Q: What does DFT-r2SCAN give for the (10-10) facet of Sc2Co3Ga (P6_3/mmc) (t_film = 12.9 Å)?
A: The surface energy is 1.9 J/m².

Q: What does DFT-r2SCAN give for the (110) facet of V2Sn (I4/mmm) (t_film = 6.9 Å)?
A: The surface energy is 1.6 J/m².

Task: estimate the MS-PBEl result for the (110) facet of ScZr4Ru5 (P4/mmm) (t_film = 9.1 Å) (remark: doubtful: it includes the strain energy of another functional's geometry).
Answer: surface energy 2.3 J/m²

Q: What does DFT-r2SCAN give for the (10-10) facet of Sc3NiAl5 (P-62m) (t_film = 17.3 Å)?
A: The surface energy is 1.6 J/m².

Q: What does WC give for the (100) facet of NaBeP (P4/nmm) (t_film = 5.6 Å) (remark: doubtful: it includes the strain energy of another functional's geometry)?
A: The surface energy is 0.7 J/m².

Q: What does DFT-PBEsol give for the (010) facet of LiSrAs (Pnma) (t_film = 4.5 Å)?
A: The surface energy is 0.8 J/m².

Q: What does PET-MAD-S 1.6 (machine-learned potential) give for the (101) surface of IrPtSn4 (P4/mmm) (14.8 Å film)?
A: The surface energy is 0.8 J/m².

Q: What does DFT-HSE06 give for the (110) surface of AgInBi (F-43m) (7.2 Å film) (remark: doubtful: it includes the strain energy of another functional's geometry)?
A: The surface energy is 0.4 J/m².

Q: What does DFT-HSE06 give for the (100) facet of Ag3CuIn (Pnma) (t_film = 3.5 Å) (remark: doubtful: it includes the strain energy of another functional's geometry)?
A: The surface energy is 0.9 J/m².

Task: estimate the vdW-DF2 result for the (010) facet of BeGeN2 (Pna2_1) (t_film = 5.9 Å) (remark: doubtful: it includes the strain energy of another functional's geometry).
Answer: surface energy 1.8 J/m²

Task: estimate the HSE03 result for the (010) facet of Hf3Pt2PdZnIn2 (Amm2) (t_film = 6.4 Å) (remark: doubtful: it includes the strain energy of another functional's geometry).
Answer: surface energy 1.8 J/m²

Q: What does AM05 give for the (100) facet of ordered In0.2Al0.8P (I-4) (t_film = 4.4 Å) (remark: doubtful: it includes the strain energy of another functional's geometry)?
A: The surface energy is 1.2 J/m².

Q: What does DFT-PBEsol give for the (001) surface of V2Al3 (P4132) (8.3 Å film)?
A: The surface energy is 1.8 J/m².

Task: estimate the DFT-r2SCAN result for the (11-20) facet of ordered AlAs0.6Sb0.4 (R3m) (t_film = 8.3 Å).
Answer: surface energy 0.7 J/m²

Task: estimate the SOGGA result for the (010) facet of CsHg2InSe4 (I222) (t_film = 12.6 Å) (remark: doubtful: it includes the strain energy of another functional's geometry).
Answer: surface energy 0.1 J/m²

Task: estimate the PET-OMat-S (machine-learned potential) result for the (100) facet of CaPdBi (Pnma) (t_film = 7.4 Å).
Answer: surface energy 0.7 J/m²